Simulation summary

At the r2SCAN+U level, Y2WMoO6 (P21/c, No. 14) shows a max. atomic moment of 1.66 μ_B, a magnetic polarization J of 0.00 T and an energy of the lowest non-ferromagnetic order relative to the ferromagnetic state of -74 meV per magnetic atom. According to DFT (r2SCAN), the PaVO5 (210) surface (Pma2, No. 28) has a VBM depth below vacuum of 7.2 eV. At the DFT (r2SCAN) level, germanium monoarsenide (GeAs) (R-3, No. 148) shows a compression modulus of 17 GPa. According to r2SCAN+rVV10, Cu3Ga3Te4Se2 (C2) has an E_form of -0.4 eV per atom. At the DFT (r2SCAN) level, the (001) surface of RaRhAl4 (P4/nbm) shows a workfunction of 1.9 eV. According to r2SCAN+U+rVV10, NaNi2AlO6 (P2/m, No. 10) has a calculated density of 4.02 g cm⁻³ and an energy above the lowest-energy combination of other phases of 57 meV atom⁻¹. According to r2SCAN+rVV10, Ca3SnTe4 (Pm-3m, No. 221) has a calculated density of 4.87 g cm⁻³, an energy above the lowest-energy combination of other phases of 6 meV atom⁻¹ and a cohesive energy of 4.03 eV per atom. At the DFT (r2SCAN) level, Dy5Co(BO3)6 (P-3, No. 147) (remark: 4f moments left out) shows a total magnetic moment per atom of 0.0 μB/atom. According to DFT (r2SCAN), MoSi2CN3 (Pnma, No. 62) has a total magnetic moment per atom of 0.0 μB/atom. At the DFT (r2SCAN) level, the (001) surface of K2TiO2(O2) (C2/c, No. 15) shows a surface energy γ of 0.5 J/m2. At the DFT (r2SCAN) level, Tl2Ag7Zn16Al7Te32 (Cm, No. 8) shows a total magnetic moment per atom of 0.0 μB/atom. At the DD-r2SCANH with spin-orbit coupling level, Ta3O7I (Cmcm) shows a calculated band gap of 2.1 eV. According to the study of a defect (r2SCAN+rVV10, against HSE06's band edges), Ge on As's site in As4S5 (P21/m) has a defect formation energy E_f (EF at midgap, most favorable chemical potentials) of 1.14 eV. At the DFT (r2SCAN) level, Be31InTe32 (P-43m) shows an E_form of -0.4 eV per atom. At the r2SCAN+rVV10 level, La3ZrSb5 (P63/mcm) (elements: metals) shows an energy cost of the most favourable interchange of two atoms of different species of 2.67 eV. At the r2SCAN+U+rVV10 level, Na2Co5O10 (P1, No. 1) shows a shear modulus of 36 GPa and a modulus of elasticity of 96 GPa. At the DFT (r2SCAN) level, C49 titanium disilicide (Cmcm, No. 63) shows a calculated density of 4.07 g cm⁻³, an energy above the lowest-energy combination of other phases of -16 meV atom⁻¹, a cohesive energy of 5.22 eV per atom and a total DOS at the Fermi energy of 0.24 per eV per atom. In experiments on TiSi2 (Cmcm), the density is 3.85 g/cm³ (C49, X-ray). According to DFT (r2SCAN), the Cu2Mo4O13 (001) surface (P-1, No. 2) has a surface energy γ of 0.3 J/m2. According to DFT (r2SCAN), Fe6AlSn (P4/mmm, No. 123) has a max. atomic moment of 2.74 μ_B, a magnetic polarization J of 1.71 T, a magnitude of the spin polarisation of the Fermi-level density of states of 33 % and an energy of the lowest non-ferromagnetic order relative to the ferromagnetic state of 64 meV per magnetic atom. According to DFT (r2SCAN), Ba8Sr7Pb(O2)16 (P1, No. 1) has a shear modulus of 32 GPa and a modulus of elasticity of 84 GPa. At the DFT (r2SCAN) level, the Er4Mg7Ge6 (31-4) surface (C2/m, No. 12) shows a surface energy γ of 0.9 J/m2. At the r2SCAN+rVV10 level, Lu3MgAs3Te (P4/nmm, No. 129) shows an E_form of -1.5 eV per atom. At the DFT (r2SCAN) level, the Zr7N8 (-212) surface (P-1, No. 2) shows a r2SCAN molecular adsorption energy of CH4 of -0.16 eV. At the DFT (r2SCAN) level, Ga2GeS (P-4m2, No. 115) shows a V/N of 22 Å^3/atom.